Calculated properties

At the r2SCAN level, intermetallic PdPt9Cu2 [P4/mmm, tetragonal] shows a bulk modulus B of 248 GPa.